Relaxed structures from a DFT study of As on Ga's site next to S on As's site in GaAs (F-43m)

They can include metastable forms, forms that only their symmetry keeps from distorting, and reference structures, such as a clean host or a free molecule. Many lattices were held, and may come from another functional. Learned potentials proposed many of the starting structures, and made any amorphous part.

A supercell with the defect (32 As, 31 Ga and 1 S atoms, charge +1), relaxed in r2SCAN:
64
Lattice="0 0 -11.3358 11.3362 0 0 0 -11.3362 0" pbc="T T T"
Ga 5.695 -11.318 -11.311
Ga 0.061 -11.238 -11.26
Ga 2.852 -8.464 -11.318
Ga 2.897 -2.753 -11.273
As 1.407 -4.207 -9.963
As 9.954 -1.421 -9.97
As 1.46 -9.858 -9.859
As 7.111 -9.908 -9.904
As 4.263 -7.054 -9.907
As 9.935 -7.084 -9.932
As 7.098 -4.238 -9.941
As 4.316 -1.391 -9.854
Ga 2.859 -11.318 -8.475
Ga 0.008 -8.486 -8.472
Ga 5.671 -8.494 -8.499
Ga 8.484 -5.687 -8.537
Ga 2.825 -5.633 -8.522
Ga 5.699 -2.842 -8.471
Ga 11.326 -2.833 -8.518
Ga 8.524 -0.015 -8.519
As 9.933 -9.952 -7.077
As 4.266 -9.908 -7.059
As 1.432 -7.077 -7.089
As 7.084 -7.089 -7.086
As 9.9 -4.268 -7.13
As 4.229 -4.239 -7.072
As 1.41 -1.417 -7.105
As 7.101 -1.412 -7.069
Ga 8.478 -8.551 -5.692
Ga 5.633 -5.687 -5.686
Ga 11.263 -5.734 -5.733
Ga 8.469 -2.899 -5.701
Ga 2.79 -2.82 -5.664
Ga 2.83 -8.509 -5.649
Ga 0.019 -0.036 -5.65
Ga 5.651 -0.015 -5.646
As 9.889 -7.136 -4.281
As 1.335 -4.326 -4.327
As 7.04 -4.269 -4.27
As 9.902 -1.512 -4.268
As 7.093 -9.952 -4.238
As 1.412 -9.942 -4.22
As 4.238 -7.084 -4.235
As 4.2 -1.421 -4.216
Ga 8.437 -5.734 -2.907
Ga 2.91 -11.238 -2.774
Ga 5.698 -8.486 -2.826
Ga 11.327 -8.501 -2.843
Ga 2.803 -5.659 -2.828
As 0.046 -2.874 -2.788
Ga 5.653 -2.833 -2.845
Ga 8.52 -0.036 -2.815
As 9.843 -4.327 -1.499
As 4.311 -9.859 -1.375
As 9.95 -9.942 -1.422
As 1.413 -7.095 -1.422
As 7.081 -7.077 -1.402
As 4.207 -4.207 -1.427
As 7.066 -1.417 -1.424
S 1.727 -1.057 -1.107
Ga 8.521 -8.509 -0.004
Ga 0.006 -5.659 -0.031
Ga 5.648 -5.633 -0.008
Ga 8.506 -2.82 -0.044

A supercell with the defect (32 As, 31 Ga and 1 S atoms, charge +1), relaxed in HSE06:
64
Lattice="0 0 -11.3358 11.3362 0 0 0 -11.3362 0" pbc="T T T"
Ga 5.695 -11.32 -11.311
Ga 0.062 -11.241 -11.261
Ga 2.853 -8.466 -11.316
Ga 2.894 -2.75 -11.277
As 1.408 -4.206 -9.965
As 9.955 -1.421 -9.969
As 1.46 -9.859 -9.858
As 7.111 -9.908 -9.905
As 4.263 -7.054 -9.907
As 9.935 -7.083 -9.933
As 7.098 -4.237 -9.941
As 4.314 -1.392 -9.856
Ga 2.86 -11.32 -8.474
Ga 0.007 -8.486 -8.47
Ga 5.671 -8.495 -8.499
Ga 8.484 -5.687 -8.538
Ga 2.826 -5.633 -8.522
Ga 5.698 -2.84 -8.47
Ga 11.328 -2.834 -8.516
Ga 8.526 -0.014 -8.519
As 9.933 -9.952 -7.075
As 4.265 -9.907 -7.059
As 1.432 -7.074 -7.088
As 7.083 -7.088 -7.087
As 9.899 -4.268 -7.132
As 4.228 -4.238 -7.072
As 1.411 -1.418 -7.103
As 7.1 -1.409 -7.07
Ga 8.478 -8.55 -5.691
Ga 5.632 -5.688 -5.686
Ga 11.261 -5.731 -5.731
Ga 8.465 -2.899 -5.705
Ga 2.79 -2.821 -5.661
Ga 2.829 -8.508 -5.649
Ga 0.019 -0.039 -5.648
Ga 5.652 -0.014 -5.645
As 9.89 -7.136 -4.28
As 1.327 -4.321 -4.32
As 7.038 -4.268 -4.272
As 9.902 -1.52 -4.268
As 7.095 -9.952 -4.237
As 1.413 -9.944 -4.221
As 4.236 -7.083 -4.234
As 4.202 -1.421 -4.216
Ga 8.438 -5.731 -2.911
Ga 2.91 -11.241 -2.772
Ga 5.699 -8.486 -2.826
Ga 11.329 -8.503 -2.842
Ga 2.801 -5.659 -2.826
As 0.037 -2.875 -2.795
Ga 5.654 -2.833 -2.843
Ga 8.522 -0.039 -2.814
As 9.849 -4.323 -1.507
As 4.312 -9.859 -1.374
As 9.95 -9.943 -1.421
As 1.413 -7.097 -1.42
As 7.082 -7.074 -1.402
As 4.206 -4.206 -1.427
As 7.067 -1.418 -1.423
S 1.725 -1.059 -1.11
Ga 8.521 -8.508 -0.005
Ga 0.007 -5.66 -0.032
Ga 5.648 -5.633 -0.008
Ga 8.509 -2.821 -0.043

A supercell with the defect (32 As, 31 Ga and 1 S atoms, charge +1), relaxed in PBEsol:
64
Lattice="0 0 -11.3358 11.3362 0 0 0 -11.3362 0" pbc="T T T"
Ga 5.695 -11.319 -11.309
Ga 0.054 -11.237 -11.262
Ga 2.849 -8.46 -11.321
Ga 8.52 -8.502 -11.334
Ga 2.884 -2.746 -11.285
As 1.404 -4.205 -9.967
As 9.951 -1.423 -9.97
As 1.464 -9.863 -9.865
As 7.11 -9.905 -9.903
As 4.262 -7.054 -9.908
As 9.939 -7.087 -9.922
As 7.097 -4.239 -9.939
As 4.312 -1.392 -9.858
Ga 2.861 -11.319 -8.475
Ga 0.013 -8.495 -8.468
Ga 5.671 -8.493 -8.499
Ga 8.486 -5.686 -8.534
Ga 2.827 -5.629 -8.527
Ga 5.701 -2.843 -8.469
Ga 11.328 -2.831 -8.516
Ga 8.525 -0.014 -8.52
As 9.934 -9.956 -7.074
As 4.267 -9.906 -7.06
As 1.435 -7.074 -7.094
As 7.084 -7.088 -7.086
As 9.901 -4.264 -7.129
As 4.23 -4.239 -7.073
As 1.412 -1.415 -7.106
As 7.103 -1.408 -7.067
Ga 8.477 -8.553 -5.693
Ga 2.836 -8.501 -5.651
Ga 5.636 -5.686 -5.685
Ga 11.261 -5.737 -5.735
Ga 8.476 -2.893 -5.694
Ga 2.792 -2.824 -5.668
Ga 0.021 -0.038 -5.645
Ga 5.65 -0.014 -5.644
As 9.889 -7.14 -4.281
As 1.342 -4.33 -4.339
As 7.04 -4.264 -4.269
As 9.918 -1.512 -4.252
As 7.096 -9.956 -4.237
As 1.415 -9.935 -4.227
As 4.248 -7.087 -4.231
As 4.2 -1.423 -4.218
Ga 8.435 -5.737 -2.91
Ga 2.908 -11.237 -2.78
Ga 5.702 -8.495 -2.822
Ga 11.331 -8.5 -2.84
Ga 2.806 -5.66 -2.836
As 0.072 -2.88 -2.762
Ga 5.654 -2.831 -2.841
Ga 8.525 -0.038 -2.813
As 9.831 -4.33 -1.492
As 4.305 -9.863 -1.37
As 9.944 -9.935 -1.42
As 1.411 -7.088 -1.423
As 7.077 -7.074 -1.399
As 4.203 -4.205 -1.43
As 7.064 -1.415 -1.422
S 1.687 -1.075 -1.147
Ga 11.334 -5.66 -0.029
Ga 5.644 -5.629 -0.007
Ga 8.502 -2.824 -0.042

A supercell with the defect (32 As, 31 Ga and 1 S atoms, charge +1), relaxed in RPBE:
64
Lattice="0 0 -11.3358 11.3362 0 0 0 -11.3362 0" pbc="T T T"
Ga 5.695 -11.319 -11.307
Ga 0.05 -11.233 -11.259
Ga 2.85 -8.461 -11.32
Ga 2.887 -2.747 -11.283
As 1.401 -4.204 -9.971
As 9.951 -1.426 -9.974
As 1.463 -9.86 -9.859
As 7.112 -9.905 -9.902
As 4.262 -7.052 -9.908
As 9.943 -7.088 -9.924
As 7.096 -4.239 -9.944
As 4.318 -1.395 -9.852
Ga 2.863 -11.319 -8.475
Ga 0.012 -8.49 -8.461
Ga 5.67 -8.493 -8.5
Ga 8.482 -5.69 -8.54
Ga 2.822 -5.625 -8.531
Ga 5.707 -2.846 -8.463
Ga 11.328 -2.83 -8.516
Ga 8.527 -0.018 -8.523
As 9.935 -9.96 -7.075
As 4.267 -9.905 -7.058
As 1.439 -7.069 -7.087
As 7.084 -7.088 -7.086
As 9.897 -4.265 -7.135
As 4.226 -4.239 -7.074
As 1.412 -1.415 -7.106
As 7.107 -1.406 -7.063
Ga 8.474 -8.558 -5.696
Ga 5.63 -5.69 -5.688
Ga 11.252 -5.735 -5.735
Ga 8.478 -2.895 -5.692
Ga 2.786 -2.827 -5.665
Ga 2.833 -8.504 -5.647
Ga 0.017 -0.043 -5.643
Ga 5.647 -0.017 -5.643
As 9.887 -7.145 -4.283
As 1.33 -4.326 -4.33
As 7.035 -4.265 -4.273
As 7.095 -9.96 -4.235
As 1.411 -9.938 -4.226
As 4.246 -7.089 -4.228
As 9.925 -1.522 -4.245
As 4.196 -1.426 -4.219
Ga 8.435 -5.735 -2.918
Ga 2.912 -11.233 -2.784
Ga 5.709 -8.49 -2.822
Ga 11.331 -8.499 -2.839
Ga 2.801 -5.658 -2.839
As 0.084 -2.868 -2.75
Ga 5.654 -2.83 -2.842
Ga 8.527 -0.043 -2.817
As 9.84 -4.326 -1.504
As 4.311 -9.859 -1.371
As 9.944 -9.938 -1.423
As 1.413 -7.089 -1.421
As 7.083 -7.069 -1.395
As 4.199 -4.204 -1.434
As 7.064 -1.415 -1.422
S 1.699 -1.065 -1.135
Ga 8.523 -8.504 -0.001
Ga 11.331 -5.658 -0.033
Ga 5.639 -5.625 -0.012
Ga 8.506 -2.827 -0.048
